Simulation summary

Sn randomly substituted for Si in CoSi2 [Fm-3m, no. 225] (2.9 defects per 100 lattice sites, i.e. 4% of the Si sublattice) was studied in DFT (PBEsol), where its typical distance from Sn to the nearest Sn equals 4.19 Å, its typical distance from Sn to the nearest Co equals 2.43 Å, its typical distance from Sn to the nearest Si equals 2.72 Å, its typical distance from Co to the nearest Co equals 3.69 Å, its typical distance from Co to the nearest Si equals 2.28 Å and its typical distance from Si to the nearest Si equals 2.62 Å.